## Mo2Sb3 (C2/m)
r2SCAN-L results
electronic DOS in a window of about ±0.2 eV centered on the Fermi energy: 0.422 states/eV per atom

## Ge13Si (R3)
BEEF-vdW results
enthalpy of formation: 0.0 eV/atom

## Hf3S4Te2 (C2/m)
rev-vdW-DF2 results
electronic DOS in a window of about ±0.2 eV centered on the Fermi energy: 0.151 states/eV per atom

## PdNiSb (F-43m), Pb substituting for Sb, 1 in 8
BEEF-vdW results
electronic DOS in a window of about ±0.4 eV centered on the Fermi energy: 0.741 states/eV per atom

## Mg4TiIn (Amm2)
SevenNet-l3i5 (machine-learned potential) results
enthalpy of formation: 0.1 eV/atom

## Pt5MoV4 (P4/mmm)
vdW-DF-C09 results
remark: doubtful: it includes the strain energy of another functional's geometry
enthalpy of formation: -0.5 eV/atom

## SrO4Cl2 (Ccce), sheet, 2 layers
HSE06+D3 results
calculated minimum direct band gap: 4.625 eV

## InSbSe2 (R-3m), (10-10) surface, film 7.2 angstroms in thickness
TASK results
EA: 3.7 eV

## SnAg2BaTe2SSe (P1)
HSE06 results
calculated band gap: 1.0 eV

## Ga2Rh2Ge (P-3m1)
r2SCAN results
electronic DOS in a window of about ±0.4 eV centered on the Fermi energy: 0.479 states/eV per atom

## Mo9W2 (C2/m), (100) surface, film 9.6 angstroms in thickness
PBEsol results
E_surf: 3.5 J/m2

## Bi2ZnLa6 (P-62m), (10-10) surface, film 7.5 angstroms in thickness
HSE06 results
E_vac − EF: 2.6 eV

## ZnCaSr4 (P4/mmm)
r2SCAN+SOC results
V/N: 45 A^3/atom

## Al3CoHf2 (P63/mmc), neutral vacancy on the Hf sublattice (V_Hf), 36-atom cell, chemical potentials of the pure elements
r2SCAN results
remark: doubtful
E_f: 3.0 eV

## Fe2Pd6Ag, (001) film, about 8 Å thick (on the ordered crystal's own axes)
r2SCAN results
electronic DOS in a window of about ±0.2 eV centered on the Fermi energy: 0.568 states/eV per atom
spin polarization near the Fermi level: -53.99 %
maximum local spin moment: 3.599 Bohr magnetons

## GaNi2La, (10-10) thin film, roughly 11 angstroms thick, using the ordered phase's crystallographic axes, outermost lanthanum atoms replaced by cerium
r2SCAN results
magnetic moment per atom: 0.1 μB per atom